the hexagonal Mg3YZn3 (0001) surface (P6_3/m, hexagonal) (6.8 Å film) was studied in N12-SX, where its work function φ equals 3.66 eV.
Within DFT (r2SCAN), the tetragonal PtCuGa4 (101) surface (P4/mmm, tetragonal) (6.7 Å film) (remark: doubtful) is found to have a work function φ of 4.37 eV.
the tetragonal LaTi2Ga4 (100) surface (I4/mmm, tetragonal) (10.3 Å film) was studied in DFT-PBEsol, where its work function φ equals 4.35 eV.
A thin film exposing the (100) face of SrPdZnSn2 (about 9 Å thick (on the ordered crystal's own axes), with Pt for the outermost Pd) was studied in hybrid DFT (HSE06), where its work function φ equals 3.93 eV.
The (10-10) surface of Ni3In2 (P63/mmc) (9.0 Å film) was studied in hybrid DFT (HSE06), where its work function φ equals 4.09 eV.
An ultrathin sheet of rhombohedral CrMn3Te8 (R-3m, rhombohedral) (2 layers) was studied in r2SCAN+rVV10, where its work function φ equals 5.12 eV.
the tetragonal Ni4InSn6 (100) surface (I-42m, tetragonal) (10.1 Å film) was studied in hybrid DFT (HSE06), where its work function φ equals 4.44 eV.
Within r2SCAN+rVV10, the rhombohedral La2CoCuO6 (11-20) surface (R-3, rhombohedral) (5.5 Å film) is found to have a work function φ of 5.39 eV.
Within DFT-PBEsol, the (10-10) surface of SrAl (P63/mmc) (7.7 Å film) is found to have a work function φ of 2.82 eV.
the orthorhombic AuCu2Zn (110) surface (Pmm2, orthorhombic) (8.7 Å film) was studied in HSE12s, where its work function φ equals 4.73 eV.
Within hybrid DFT (HSE06), the (11-20) surface of Co2Pd3Ni (P3m1) (6.6 Å film) is found to have a work function φ of 4.41 eV.
Within DFT (r2SCAN), a thin film exposing the (11-20) face of Sc4Pt2CuZn (about 9 Å thick ({110} on the underlying cubic axes)) is found to have a work function φ of 3.68 eV.
Within hybrid DFT (HSE06), the cubic Sc2Rh6B (111) surface (Fm-3m, cubic) (13.7 Å film) is found to have a work function φ of 4.46 eV.
Within DFT (r2SCAN), the monoclinic Zr3NbBi (001) surface (C2/m, monoclinic) (11.0 Å film) is found to have a work function φ of 4.10 eV.
Within DFT (r2SCAN), a thin film exposing the (001) face of YPt4Ge (about 14 Å thick (on the ordered crystal's own axes), with La for the outermost Y) is found to have a work function φ of 3.10 eV.
the monoclinic BaAs3 (010) surface (P2_1/c, monoclinic) (3.9 Å film) was studied in DFT (r2SCAN), where its work function φ equals 3.91 eV.
the orthorhombic Fe4Co3PtNi2 (010) surface (Amm2, orthorhombic) (7.2 Å film) was studied in DFT (r2SCAN), where its work function φ equals 4.59 eV.
Within DFT (LDA), the tetragonal Au2Sn (101) surface (I4/mmm, tetragonal) (10.2 Å film) (remark: doubtful) is found to have a work function φ of 4.51 eV.
the tetragonal Pd5Cu4 (101) surface (I4/mmm, tetragonal) (6.7 Å film) was studied in DFT (r2SCAN), where its work function φ equals 4.89 eV.
the tetragonal RhPdBi4 (101) surface (P4/mmm, tetragonal) (11.6 Å film) was studied in hybrid DFT (HSE06), where its work function φ equals 4.20 eV.
Within DFT (LDA), the (110) surface of Y3Ru2Au (P4/mmm) (4.8 Å film) is found to have a work function φ of 2.36 eV.
the monoclinic MgHf2S4 (001) surface (C2/m, monoclinic) (11.0 Å film) was studied in DFT (r2SCAN), where its work function φ equals 4.81 eV.
Within DFT-PBEsol, the hexagonal LaRhIn (10-10) surface (P-62m, hexagonal) (6.5 Å film) is found to have a work function φ of 2.89 eV.
the trigonal MgYNi2Ga2 (11-20) surface (P-3m1, trigonal) (6.2 Å film) was studied in DFT-PBEsol, where its work function φ equals 4.21 eV.